Computed values

r2SCAN+D3(BJ) gives PtHf2S6 in C2/m (at a pressure of 6 GPa) (remark: doubtful) a CBM effective mass of 0.41 m₀.

rVV10 gives wurtzite AlAs in P63mc a CBM effective mass of 0.10 m₀. In experiments on AlAs (F-43m), the electron mass is 0.35 m_e (density-of-states, approximate).

rev-vdW-DF2 gives InSbSe in Cm a CBM effective mass of 0.26 m₀.

rev-vdW-DF2 gives SiCl3 in R-3 (-2.4% (0001) biaxial strain) a CBM effective mass of 1.37 m₀.

TASK gives TiZrO4 in P-42_1m (uniaxial strain ε = -1% along [001]) (remark: doubtful) a CBM effective mass of 3.34 m₀.

DFT (r2SCAN) predicts that CaPb4O5 in I4/m has a CBM effective mass of 0.21 m₀.

hybrid DFT (HSE06) gives KHI2 in R-3m a CBM effective mass of 0.42 m₀.

MS2 gives Cs2SiH6 in Fm-3m (uniaxial strain ε = -1% along [001]) a CBM effective mass of 0.45 m₀.

DFT (r2SCAN) gives ZnHg2CdTe4 in I-4 a CBM effective mass of 0.03 m₀.

DFT-LDA gives C6H6BrN in P21/m (at 3 GPa) a CBM effective mass of 2.58 m₀.

GFN1-xTB (tight binding) gives Si2CN4 in Aea2 (-4.5% (010) biaxial strain, out-of-plane dimension fixed) a CBM effective mass of 1.63 m₀.

rev-vdW-DF2 gives Hg3GeO4 in P1 a CBM effective mass of 0.60 m₀.

DFT (r2SCAN) gives beta′-MoO3 in P21/c (at 3 GPa) (remark: doubtful) a CBM effective mass of 0.62 m₀.

DFT (r2SCAN) gives CdSr2H6 in P-3m1 a CBM effective mass of 0.35 m₀.

hybrid DFT (HSE06) predicts that BaCa4Te3Se2 in Cm (+2.4% biaxial strain in the (010) plane, other dimensions held) (remark: doubtful) has a CBM effective mass of 0.39 m₀.

DFT (r2SCAN) gives In2NaBr3 in C2/c (C2 ordering, 56% unlike pairs) a CBM effective mass of 0.41 m₀.

optB86b-vdW predicts that Hf4Sr3BaO12 in Amm2 has a CBM effective mass of 0.58 m₀.

PBEsol+D3(BJ) predicts that thortveitite-type In2Ge2O7 in C2/m (+4.5% shear strain between [001] and [010]) has a CBM effective mass of 0.24 m₀.

TM predicts that NaCu2VS4 in P-42m has a CBM effective mass of 3.06 m₀.

AK13 gives HgZnMg2Te4 in Aem2 a CBM effective mass of 0.34 m₀.

DFT (r2SCAN) gives In2AlPAs2 in Pm (+2% uniaxial strain along [001], other dimensions held) a CBM effective mass of 0.06 m₀.

mBJ predicts that n-decane (C10H22) (remark: doubtful) has a CBM effective mass of 1.15 m₀.

MGGAC predicts that Pb2Hf2ZrO8 in C2/m (remark: doubtful) has a CBM effective mass of 1.04 m₀.

DFT (r2SCAN) gives ThK4Se4 in C2/m a CBM effective mass of 0.55 m₀.

DFT (r2SCAN) gives RbKNaP in P63mc a CBM effective mass of 0.17 m₀.

v2-sregTM gives SnHg3S4 in P-43m (+2% biaxial strain in the (001) plane, other dimensions held) a CBM effective mass of 0.32 m₀.

DFT (r2SCAN) gives CdAuF5 in P-1 (-0.75% biaxial strain in the (001) plane) (remark: doubtful) a CBM effective mass of 4.57 m₀.

r2SCAN+rVV10 gives AlGaRh2Fe2Ti2 in P-4m2 (remark: doubtful: the gap is so narrow that the bands may be inverted) a CBM effective mass of 0.79 m₀.

DFT (PBEsol) predicts that Zn2SeO in P-4m2 has a CBM effective mass of 0.07 m₀.

TASK gives CdAu2SiSe4 in I-42m a CBM effective mass of 0.06 m₀.

DFT (r2SCAN) predicts that IrAsF6 in R-3 has a CBM effective mass of 0.92 m₀.

TASK gives InGaAl2N4 in C2/m a CBM effective mass of 0.38 m₀.